We ran r²SCAN on an N vacancy with added H near the interface of Si3N4 on the polar faces of GaN (1.4 Å inside GaN from interface 1, Si3N4/GaN on the (0001) Ga face) (remark: one site in one model; the passivant doesn't stay bonded at the defect; its depth differs with its charge; this method missed its lab check) and found that its N-H bond length, charge state +2 is 1.033 Å, its N-H stretch harmonic vibrational frequency in the +2 charge state is 3163 cm⁻¹, its anharmonic ν̃(N–H) stretch, charge state +2 is 2928 cm⁻¹, its harmonic N-D bond-stretching wavenumber, charge state q = +2 is 2311 cm⁻¹ and its N-D local vibrational mode (LVM) frequency with anharmonic correction, charge state +2 is 2186 cm⁻¹.